Calculated properties

compound; symmetry; case; functional; remark; result
intermetallic YPtZnAl2; I4mm; -; r2SCAN+SOC; -; density of states within about 0.4 eV of the Fermi level 0.463 states/eV per atom
intermetallic BaZn2Al(11-20); R-3m; slab thickness = 8.8 Å; HSE12s; -; density of states within about 0.2 eV of the Fermi level 0.570 states/eV per atom
In2CoNiSb2 (indium cobalt nickel antimonide); R3m; (11-20) face, slab thickness = 4.3 Å; PBEsol+DMFT; -; "largest lasting moment of a d shell in the paramagnet 0.448 μB; largest instantaneous moment of a d shell 1.440 μB; mass enhancement of the quasiparticles 1.453"
Hg5S3Se2; C2; chlorine substitutional on sulfur (Cl(S)) (site 2 of 2), dopant: Cl, 16.7%; HSE06; -; calculated gap between filled and empty levels 0.000 eV
Cu2Ti3CrS8 (copper titanium chromium sulfide); R-3m; -; r2SCAN+rVV10; "not the ground state; doubtful"; spin polarisation near the Fermi level -21.55 %
InAlSe2 (indium aluminum selenide); P-1; -; vdW-DF3-opt1; doubtful: it includes the strain energy of another functional's geometry; energy of formation -0.67 eV per atom
AsSnTe3; R3m; sheet, 2-layer; HSE06; -; density of states within about 0.2 eV of the Fermi level 0.393 states/eV per atom
LaAg2Al2; I4/mmm; (100) surface, 4.5 Å film; SOGGA; -; density of states within about 0.2 eV of the Fermi level 0.908 states/eV per atom